Computed values

## BHOC(CH3)(CHC(CH3)(O))* → BH* + acac* on Ru(0001), acac: acetylacetonate
r2SCAN+rVV10//rev-vdW-DF2 results
remark: not checked against measurements
reaction energy (each species adsorbed separately): 0.57 eV